Calculated properties

α-cristobalite SiO2(101) with a single-silanol density of 4.9 nm⁻², reaction Mg-O-H* + Zr(NMe2)4 → Mg-O-Zr(NMe2)3* + HNMe2 (next cycle's ligand exchange; following O-H* + MgCp2 → O-Mg(C5H5)* + CpH and then O-Mg(C5H5)* + H2O → O-Mg(OH)* + CpH; the grafted Mg is bonded to two O and one OH of the surface), 1.63 nm² cell by HSE06-D3(BJ)//r2SCAN+rVV10 (remark: the starting surface has a lower form) => slab LUMO energy relative to vacuum after the reaction step (any gaseous product removed) -0.86 eV
bare Co(0001) surface, surface Co atom (bonded to H and 9 Co; level with the adsorbate-free surface's top heavy atom; one of 2 alike) beside the adsorbed product of the step BH3 → BH2* + H*, coverage 1.19 per nm² by r2SCAN ΔSCF on r2SCAN+rVV10 geometries (remark: its lab check passed, but had no case like this; its calibration, in a metal, may not carry over; the product may have lower forms; about the mean of a spin-split line) => BE(Co 2p3/2) relative to the Fermi edge with single-line experimental calibration 778.37 eV